Calculated properties

1. Cu₁₁La₃ (Immm, #71): DFT (r2SCAN) real part of the dielectric constant at a wavelength of 633 nm -8.2, ε_2 at 633 nm 15
2. CoC₄N₂H₄Cl₂ (Cmmm, #65): hybrid DFT (HSE06) computed E_g (direct) 3.10 eV
3. In₄Ba₃Ge₄ (Immm, #71): DFT (r2SCAN) real part of the dielectric constant at a wavelength of 633 nm -2.5, ε_2 at 633 nm 23
4. Cu2Cr2O7 (Fdd2): r2SCAN+U density of states effective mass for electrons 4.8 m_0, effective density of states in the conduction band at 300 K 2.6e+20 cm^-3, energy difference from the first conduction band to the next with the same spin 0.04 eV, opposite-spin CB edge relative to the overall CB minimum 1.25 eV, m_h 2.1 m_0, DOS effective mass m*_DOS (holes) 3.1 m_0
5. Au5SnSi (P4/mmm): DFT (r2SCAN) (ρλ)_max (worst transport axis) 16.4 ×10⁻¹⁶ Ω m²
6. Al₆Mn (Cmcm, #63): DFT (r2SCAN) manganese electric field gradient (V_zz) 1.14 ×10²¹ V/m², Mn quadrupolar asymmetry parameter η_Q 0.33, absolute value of eQV_zz/h at the manganese nucleus 9.06 MHz, maximum manganese nuclear quadrupole resonance (NQR) frequency 2.66 MHz
7. C₂H₈CdCl₃N (P2₁/c, #14): r2SCAN+rVV10 B_0 17 GPa
8. ThIn3 (Pm-3m): DFT (r2SCAN) (remark: metallic, and in good metals electrons carry most of the heat) Pugh ratio (K/G) 2.04, v_l 3.61 km/s, shear sound velocity 1.97 km/s, average sound velocity 2.19 km/s, θ_D 219 K, κ_L,min 0.47 W/m-K
9. BiLaO₄ (P2₁/c, #14): r2SCAN+SOC energy separation of the spin-split valence bands 0.00 meV, k-linear spin-splitting coefficient of the valence band 0.00 eV Å, conduction band spin-splitting energy 0.00 meV, coefficient α of the linear-in-k spin splitting in the conduction band 0.00 eV Å
10. GaSeCl (Pmn2₁, #31): r2SCAN+rVV10 shifted to the HSE06 gap refractive index in the long-wavelength limit 2.18, electronic contribution to the dielectric constant 4.74, n(589 nm) 2.27, birefringence Δn at long wavelengths 0.105, birefringence at 589 nm 0.138, constringence 18
11. In₂PtSr₂ (C2/m, #12): DFT (r2SCAN) mean net atomic charge of Sr from Bader analysis 1.34 e, mean net atomic charge of Pt from Bader analysis -1.62 e, mean net atomic charge of In from Bader analysis -0.53 e
12. NpRb₅S₆ (C2/m, #12): r2SCAN shifted to the HSE06 gap+SOC refractive index at 589 nm for light polarized along b 2.26, refractive index (589 nm, 18° from c) 2.27, 589 nm refractive index along an indicatrix axis inclined at 39° to a 2.28
13. AgBSe₂ (P-1, #2): r2SCAN+rVV10 conduction-band effective mass at 15° to the b direction 0.26 m_0, electron mass in a direction 20° away from the perpendicular to the b–c plane 0.94 m_0, effective mass m_n* for electrons 20° away from the c axis 3.4 m_0
14. Zn₆Ni (Cmcm, #63): DFT (r2SCAN) CIELAB lightness 83, a* coordinate in CIELAB color space 1, b* -2, chroma (C*_ab) 2
15. Na₂RbGeF₈ (P2/m, #10): DFT (r2SCAN) energy above the convex hull 32 meV per atom, cohesive energy (E_coh) 3.84 eV per atom, volumetric mass density 3.26 g/cm3
16. AgAu3Sn3 (R-3): DFT (r2SCAN) shear modulus μ 12.6 GPa, elastic modulus 35.6 GPa, ν 0.41, volumetric mass density 10.6 g/cm3, bulk modulus −V(∂P/∂V) 65.1 GPa, universal anisotropy index A^U 3.5
17. PaFeSr₂O₆ (Fm-3m, #225): r2SCAN+U closest Fe–O contact distance 2.01 Å, closest Pa–O contact distance 2.15 Å, closest Sr–O contact distance 2.94 Å
18. AmNa₃I₆ (C2, #5): r2SCAN+rVV10 m_e* 13.00 m_0
19. Cu₄CaSi₃ (P4/mmm, #123): DFT (r2SCAN) (remark: metallic, and in good metals electrons carry most of the heat) Pugh ratio (K/G) 2.15, v_l 5.88 km/s, shear sound velocity 3.15 km/s, average sound velocity 3.52 km/s, θ_D 424 K, κ_L,min 1.1 W/m-K
20. Bi₃CuZr₅ (P6₃/mcm, #193): DFT (r2SCAN) CIELAB lightness 75, a* coordinate in CIELAB color space 1, b* 5, chroma (C*_ab) 5
21. Na2TlAg3Cl6 (C2/m): r2SCAN+rVV10 shifted to the HSE06 gap refractive index at 589 nm for light polarized along b 2.00, 589 nm refractive index along an indicatrix axis inclined at 39° to a 2.00, refractive index (589 nm, 51° from c) 2.03
22. GaPd₂Te₃ (P-3m1, #164): r2SCAN+rVV10 small-sphere absorption in water over the 400–700 nm range 16 μm²/μm³, small-sphere absorption in water over the 700–1350 nm range 3.1 μm²/μm³
23. LuBa₂O₄ (I4/mmm, #139): DFT (r2SCAN) real part of the dielectric constant at a wavelength of 633 nm -1.0, ε_2 at 633 nm 0.68
24. RhNiAcO₆ (P312, #149): r2SCAN+U m_e* 9.70 m_0